Simulation summary

DFT (r2SCAN) predicts that tetragonal BaCu₉Ge₄ (I4/mcm) has a ρ of 8.08 g/cc, an energy relative to competing phases of -11 meV atom⁻¹, a cohesion energy of 3.92 eV atom⁻¹ and a DOS at the Fermi level of 0.18 per eV per atom.

r2SCAN+rVV10 predicts that orthorhombic La₅Bi₂Sb₂ (Cmce) has a ρ of 7.40 g/cc, an energy relative to competing phases of 41 meV atom⁻¹, a cohesion energy of 4.78 eV atom⁻¹ and a DOS at the Fermi level of 0.88 per eV per atom.

DFT (r2SCAN) predicts that Ru4Rh5 (R-3m) has a ρ of 12.44 g/cc, an energy relative to competing phases of 10 meV atom⁻¹, a cohesion energy of 5.82 eV atom⁻¹ and a DOS at the Fermi level of 1.02 per eV per atom.

r2SCAN+U predicts that monoclinic RbCrF₄ (C2/c) has a ρ of 4.00 g/cc and an energy relative to competing phases of 1 meV atom⁻¹.

DFT (r2SCAN) gives orthorhombic Ho₄CdS₂ (Cmcm) a ρ of 8.17 g/cc, an energy relative to competing phases of 1 meV atom⁻¹ and a DOS at the Fermi level of 0.64 per eV per atom.

r2SCAN+rVV10 gives orthorhombic NaZnF₃ (Pnma) a ρ of 4.24 g/cc, an energy relative to competing phases of -15 meV atom⁻¹ and a cohesion energy of 3.88 eV atom⁻¹.

r2SCAN+rVV10 gives GdICl2 (C2/m) a ρ of 4.19 g/cc, an energy relative to competing phases of 46 meV atom⁻¹ and a cohesion energy of 4.37 eV atom⁻¹.

DFT (r2SCAN) predicts that tetragonal PbMgCdO₄ (P4₁22) has a ρ of 7.22 g/cc, an energy relative to competing phases of -4 meV atom⁻¹ and a cohesion energy of 4.08 eV atom⁻¹.

DFT (r2SCAN) gives rhombohedral Li₂Tb₂Ni₁₅ (R3̄m) a ρ of 8.57 g/cc, an energy relative to competing phases of -5 meV atom⁻¹ and a DOS at the Fermi level of 0.82 per eV per atom.

DFT (r2SCAN) gives monoclinic KGdSiS₄ (P2₁/m) a ρ of 3.36 g/cc, an energy relative to competing phases of 8 meV atom⁻¹ and a cohesion energy of 4.68 eV atom⁻¹.

r2SCAN+U predicts that monoclinic YVW₂O₈ (P2/c) has a ρ of 7.40 g/cc and an energy relative to competing phases of 64 meV atom⁻¹.

DFT (r2SCAN) gives monoclinic Ca₂PaP₃ (C2/m) a ρ of 4.62 g/cc, an energy relative to competing phases of -141 meV atom⁻¹ and a cohesion energy of 4.93 eV atom⁻¹.